According to DFT (r2SCAN), an isolated Au impurity in Co3B in Pnma (remark: it replaces Co; with a chemical potential of 0.0 eV for the replaced atom) has a solution energy referenced to the solute's elemental chemical potential of 1.49 eV. According to DFT (r2SCAN), a dilute Zn solute in Nb4CuSi in P4/mcc (remark: it replaces Cu; with a chemical potential of -0.03 eV for the replaced atom) has a solution energy referenced to the solute's elemental chemical potential of -0.39 eV.